Formula, Symmetry, Case, Method, Remark, Result
Al3As2Sb, "P3m1, no. 156", ε_biax = +1.5% in the (10-10) plane, PET-OMat-S (machine-learned potential), -, strain energy per atom 4.361 meV atom⁻¹; ⟨σ_∥⟩ (tension positive) 1.783 GPa
CoPtNi2Si4, "P2_1/m, no. 11", ε_biax = -1.6% in the (001) plane, GFN1-xTB (tight binding), doubtful: it relaxed to a cell whose proportions differ from the given one's by over 8%, strain energy per atom 3.851 meV atom⁻¹; ⟨σ_∥⟩ (tension positive) -2.624 GPa
silver indium diselenide, "P4/nmm, no. 129", ε_biax = -3% in the (001) plane, DFT-PBEsol, doubtful, strain energy per atom 2.806 meV atom⁻¹
PdN6H12O4, "C2/m, no. 12", ε_biax = +3.6% in the (001) plane, r2SCAN+rVV10, -, strain energy per atom 2.052 meV atom⁻¹; ⟨σ_∥⟩ (tension positive) 1.434 GPa
WMo, "Cmmm, no. 65", "biaxially strained by +2% in the (100) plane, cell otherwise fixed", EAM (force field), -, strain energy per atom 26.13 meV atom⁻¹; ⟨σ_∥⟩ (tension positive) 12.64 GPa
tungsten disulphide, -, "sheet, in-plane strain: +2%, biaxial", DFT-r2SCAN, -, "strain energy per atom 13.09 meV atom⁻¹; average in-plane stress σ_2D (+ tensile, − compressive) 3.561 N/m"
HfW2S3Se3, -, "sheet, +0.5% biaxial strain in its plane", DFT-r2SCAN, -, "strain energy per atom 0.742 meV atom⁻¹; average in-plane stress σ_2D (+ tensile, − compressive) 0.725 N/m"
cubic BaTiO3, Pm-3m, +1.12% shear strain between [001] and [110], DFT-PBE, -, strain energy per atom 0.606 meV atom⁻¹; shear stress τ 1.344 GPa
Ag2ZnO2, P21/c, "+2% biaxial strain in the (100) plane, other dimensions held", PET-OMat-S (machine-learned potential), -, strain energy per atom 6.740 meV atom⁻¹; ⟨σ_∥⟩ (tension positive) 3.430 GPa
MgCd3Te4, "Cm, no. 8", ε_biax = +1.2% in the (010) plane, PET-OMat-S (machine-learned potential), -, strain energy per atom 1.737 meV atom⁻¹; ⟨σ_∥⟩ (tension positive) 0.641 GPa
Li4AlGa3O8, P1, +2.4% biaxial strain in the (001) plane, DFT-PBEsol, -, strain energy per atom 5.941 meV atom⁻¹; ⟨σ_∥⟩ (tension positive) 4.035 GPa
MnFePtNi9, P4mm, -0.8% biaxial strain in the (110) plane, MACE-MPA-0 (machine-learned potential), -, strain energy per atom 1.848 meV atom⁻¹; ⟨σ_∥⟩ (tension positive) -3.208 GPa
wurtzite cadmium(II) selenide, -, +2% [0001] uniaxial strain, DFT-PBE, -, strain energy per atom 2.148 meV atom⁻¹; applied uniaxial stress (σ > 0 for tension) 1.154 GPa
ThCu2Sn2, P4/nmm, +1% biaxial strain in the (001) plane, PET-OMat-S (machine-learned potential), -, strain energy per atom 1.011 meV atom⁻¹; ⟨σ_∥⟩ (tension positive) 0.835 GPa
NbAs, I41md, "+2% biaxial strain in the (110) plane, other dimensions held", DFT-PBEsol, -, strain energy per atom 17.05 meV atom⁻¹; ⟨σ_∥⟩ (tension positive) 7.883 GPa
Sn2GeSiO8, "Cmmm, no. 65", -1.2% [001] uniaxial strain, MACE-MPA-0 (machine-learned potential), -, strain energy per atom 1.498 meV atom⁻¹; applied uniaxial stress (σ > 0 for tension) -3.761 GPa